{"formula": "In5GaSe6", "case": "2D sheet", "xc": "DFT (PBE)", "remark": "doubtful: it includes the strain energy of another functional's geometry", "alloy formation energy referenced to the corresponding GaSe and InSe sheets [meV per atom]": 4.525}